Formula; Symmetry; System; Functional; Result
rhombohedral Pt₃Cu₄; R3; zinc substitutional on platinum, dopant: Zn, 8.33%; r2SCAN+SOC; average DOS within approximately ±0.4 eV of the Fermi level 0.502 states/eV per atom
trigonal TaWSSe₃; P3̄m1; neutral sulfur monovacancy, supercell of 36 atoms; MS-PBEl; average DOS within approximately ±0.4 eV of the Fermi level 0.365 states/eV per atom
orthorhombic HfRhAl; Pnma; indium substitutional on aluminum, 1-in-8 replacement; optPBE-vdW; average DOS within approximately ±0.4 eV of the Fermi level 0.503 states/eV per atom
tetragonal Co₂NiPt₇Pd₂; I4mm; -; r2SCAN; "average DOS within approximately ±0.4 eV of the Fermi level 1.067 states/eV per atom; spin polarization ratio near the Fermi energy -37.79 %; max. atomic spin moment ms 2.236 Bohr magnetons"
tetragonal ordered CaRh₂In₀.₅Ga₁.₅; P4̄m2; -; HSE06; average DOS within approximately ±0.4 eV of the Fermi level 0.325 states/eV per atom
monoclinic Ta₃WSe₈; Cm; -; mBEEF; average DOS within approximately ±0.4 eV of the Fermi level 0.434 states/eV per atom
orthorhombic Ru₇CoAl₈; Cmmm; copper substitutional on ruthenium (site 1 of 4), 1-in-14 replacement; LDA; average DOS within approximately ±0.4 eV of the Fermi level 0.692 states/eV per atom
VSn3S8; R-3m; Te substituting for S (next to 3 Sn), 1 in 16; r2SCAN; "average DOS within approximately ±0.4 eV of the Fermi level 0.381 states/eV per atom; spin polarization ratio near the Fermi energy 54.82 %; total spin moment per cell 2.004 Bohr magnetons; max. atomic spin moment ms 1.451 Bohr magnetons"
cubic MgHfCu₄; F4̄3m; platinum substitutional on copper, 1-in-16 replacement; HSE12s; average DOS within approximately ±0.4 eV of the Fermi level 0.357 states/eV per atom
tetragonal MgScCo₄B₄; P4/mmm; -; HSE06; average DOS within approximately ±0.4 eV of the Fermi level 0.229 states/eV per atom
tetragonal BaMg₂AgZn; I4mm; gold substitutional on silver, 1-in-9 replacement; HSE06; average DOS within approximately ±0.4 eV of the Fermi level 0.575 states/eV per atom
TaPd; P4/nmm; As substituting for Pd, 1 in 16; SG4; average DOS within approximately ±0.4 eV of the Fermi level 0.652 states/eV per atom